| crystal | symmetry | theory | film extinction coefficient at 193 nm | optical constant n of the film at a wavelength of 193 nm |
|---|---|---|---|---|
| AuO | I41/a | r2SCAN with the gap of HSE06, with independent particles | 1.36 | 2.29 |